Computed values

1. hydroxylated anatase TiO2(001), with 4.7 terminal OH per nm², surface Ti atom (bonded to 5 O, and to N of the adsorbate; 1.6 Å below the adsorbate-free surface's top heavy atom) beside intact adsorbed aniline, coverage 0.78 per nm²: r²SCAN ΔSCF on r²SCAN+rVV10 geometries (remark: the real surface's full reconstruction is left out; less sure, as electrons probably drifted into a level that the hole pulls down; less sure for a transition metal in a compound) core-level Ti 2p3/2 binding-energy shift (relative to the substrate's own line) -0.25 eV, final-state (screening) part of the Ti 2p3/2 shift (relative to the substrate's own line) -0.01 eV